Computed values

[PBE0-D3(BJ)] gas-phase reaction ZnCl2 + H2S → ZnCl(SH) + HCl (remark: not checked against measurements): ΔH_rxn at 298 K = 28.0 kJ/mol, molar reaction entropy Δ_rS_m at 298 K and 1 bar = 11 J/(mol K)
[r²SCAN ΔSCF on HSE06 geometries] orthorhombic-phase (100) Hf₀.₅Zr₀.₅O₂ on top of a-SiO₂, Si atom (bonded to 3 O at 1.62 to 1.65 Å and 1 Si at 2.46 Å; 1.3 Å from the defect's centre; 3.6 Å into the amorphous SiO2 from the interface) at an O vacancy (charge 0; 4.6 Å into the amorphous SiO2 from the interface) in a stack (remark: atoms' shifts narrowly missed their lab check; one small model of the interface; the alloy is an ordered stand-in; the frozen core made Si's shifts 12% too large in test molecules): defect-induced shift in the Si 2p binding energy of the same atom = -0.52 eV
[r2SCAN] diamond cubic Si (Fd3̄m, No. 227), N substitutional, total magnetization (μB): 0 for q = +1, 1 for q = 0 (remark: from an extrapolated curve; such values missed their lab check): energy released on relaxing charge state +1 from the equilibrium geometry of charge state 0 to its own = 0.46 eV, S (q = +1, from the q = 0 geometry) = 13
[r²SCAN+rVV10//PBE0-D3(BJ)] gas-phase reaction CH2CHNCH2 → CH2CNCH2 + H (remark: not checked against measurements): ΔrH(298 K) = 365.9 kJ/mol
[TASK on r²SCAN geometries] 3C-SiC (F-43m) with Ga on 3.7% of the C sites (1.8×10²¹ cm⁻³), periodic array of neutral dopants, at the undoped r2SCAN lattice, no spin-orbit coupling (remark: not checked against measurements; the valence band edge is ill-defined): computed mean energy of the second-lowest minority-spin impurity band in the gap (above the valence band edge) = 1.41 eV, computed bottom of the second-lowest minority-spin impurity band in the gap (above the valence band edge) = 1.02 eV, computed top of the second-lowest minority-spin impurity band in the gap (above the valence band edge) = 1.81 eV, filling of the second-lowest minority-spin impurity band in the gap = 56 %, share on Ga of the second-lowest minority-spin impurity band in the gap = 31 %, share of the second-lowest minority-spin intragap impurity band carried by the host atoms adjacent to the Ga dopant = 25 %
[PBEsol + defect scattering theory] W5Si3 (I4/mcm), off-center C on Si's site, the 8h Si site (remark: not checked against measurements; spin-orbit coupling would change it): Tr(Δρ0)/(3c) (c → 0) = 40.5 μΩ cm per at.%
[ωB97X-D3(BJ)] gas-phase TS for protolytic formation of SiCl₃OCH(CH₃)₂ from SiHCl₃ and CH₃CH(CH₃)OH with release of H₂, S = 0 pathway: forming H–H bond length = 1.11 Å, MBO(H–H) for the bond being formed = 0.37
[HSE06] a regular Si-Si bond with added H near the interface of SiO2 on Si(001) (model 2), 1.9 Å into the Si from interface 1 (remark: one site in one model; shallow levels aren't counted; the passivant doesn't stay bonded at the defect; the defect moves or rebonds away from this site; includes a wider rearrangement of the stack): charge state of lowest formation energy with EF at the silicon valence band edge = 1 e, most stable charge state for a Fermi level at the Si conduction-band edge = -1 e
[HSE06-D3//r²SCAN+rVV10] SiMe3(NMe2) adsorbed on bare rutile TiO2(110), 0.87 intact molecules per nm² (remark: not checked against measurements; depends on the slab's thickness): adsorption energy (negative if bound) = -1.31 eV
[r²SCAN + T-matrix and Boltzmann transport] beta-Ga2O3 (C2/m), Zr on Ga's site, octahedral Ga site, charge +1, no free-carrier scattering, 1e20 defects/cm³, averaged over directions (remark: this method missed its lab check on dopants that give free carriers; the defect's scattering is probably a little low; probably a little high, from the phonon mesh): relative lowering of the 300 K lattice thermal conductivity = 14 %, increase in thermal resistivity at 300 K = 8.7 m K/kW
[HSE06] BN (F-43m), O on N's site next to a vacancy of B, in its lowest form at each charge (remark: not checked against measurements): acceptor level (0/-) above Ev = 2.25 eV, pressure coefficient of the energy separation from the VBM up to the (0/-1) level = 3 meV/GPa, pressure coefficient of EC − ε(0/-1) = 0 meV/GPa
[rev-vdW-DF2] reaction Rh(CH2CHCH2)3(g) + 9/2 N2H4(g) → Rh(s) + 9 HCN(g) + 12 H2(g) (remark: this method missed its lab check, putting depositions too far uphill): ΔE_elec of reaction = 9.92 eV, ΔG_rxn (200 °C, each gas at 1 bar) = -3.38 eV, ΔG_rxn (300 °C, each gas at 1 bar) = -5.50 eV, ΔG_rxn (400 °C, each gas at 1 bar) = -7.66 eV
[ωB97M-V//r²SCAN+rVV10] CH4 adsorbed on fluorinated monoclinic HfO2(-111), with 18.3 F per nm², coverage 0.76 per nm², intact (remark: not checked against measurements; the surface is metastable, as it has a lower form): adsorption energy (negative if bound) = -0.20 eV
[PBEsol] TlCu2Se2 (I4/mmm), r2SCAN structure: average carrier speed at the Fermi level = 4.38 ×10⁵ m/s
[r²SCAN-D4/SMD//B3LYP-D4] H₃PO₄-facilitated water attack on cluster-modeled SiO₂ (Si(OH)₂F-OSiH₃) with Si-O bond rupture in an aqueous medium, microsolvated by 3 extra waters, 1 mol/L etchant, associative route (remark: this method missed its lab check): Gibbs free energy barrier at 25 °C (largest rise from the reactants or any preceding minimum) = 47.9 kJ/mol, log10 of the Eyring rate constant per bond (s⁻¹) at 25 °C and 1 M etchant = 4.4
[HSE06-D3(BJ)//r²SCAN+rVV10] hydroxylated monoclinic ZrO2(-111), with 4.5 bridging OH per nm², reaction butanal → butanal* (bound by its C and its O), 1.33 nm² cell (remark: not checked against measurements): E(adsorbed products) − E(separated reactants) = -1.22 eV